Simulation summary

HSE06-D3(BJ)//r²SCAN+rVV10 gives the etch step (*Ge)(*Si)SiCl2 + H(g) → (*Ge)SiHCl2 + *Si• (H• breaking the Si-Si back bond; once the site has reacted with 1 Cl2) on Si0.5Ge0.5(100)-(2×1), with one Cl on each dimer atom (surface unit cell of 1.22 nm²) (remark: not checked against measurements; includes the strain of a crowded layer; one random arrangement of the alloy; other bonds change too) a reaction energy referenced to the separated reactants of -1.69 eV. ωB97M-V//r²SCAN+rVV10 predicts that the reaction GeH3* + H* → GeH2* + H2(g) (elimination from an adsorbed fragment; the group's H leaves with the other site's H) at neighbouring atoms of two dimers in one row (Si-GeH3 and Si-H) on Si(001)-(2×1):H surface, apart from the reacting sites (surface cell area 2.36 nm²) (remark: not checked against measurements) has a reaction energy to the separated products of 1.28 eV, a reaction energy to the adsorbed products, before desorption of 1.19 eV and an energy cost of desorbing the gaseous product from the surface of 0.09 eV.